First-principles data

With r²SCAN, we obtain for the Al-Sr pair (AlHf–SrHf) in ZrHfO4 (space group Pc, No. 7) (-3 charge state, polar o-phase, Hf and Zr ordered on alternate (001) planes) (remark: such values missed their lab check, which had only other elements) an initial-state Zr 3d binding-energy shift from the perfect crystal (one atom 4.9 Å from the defect's centre) of -0.64 eV. With r²SCAN, we obtain for the C-Ti pair (CO–TiZr) in monoclinic ZrO2 (-2 charge state, on the oxygen site with 4 zirconium neighbors between 2.15 and 2.27 Å) (remark: such values missed their lab check, which had only other elements) an initial-state Zr 3d binding-energy shift from the perfect crystal (mean over 2 atoms 2.6 Å from the defect's centre) of -0.86 eV, an initial-state Zr 3d binding-energy shift from the perfect crystal (one atom 2.9 Å from the defect's centre) of -0.88 eV and an initial-state Zr 3d binding-energy shift from the perfect crystal (one atom 3.4 Å from the defect's centre) of -0.36 eV.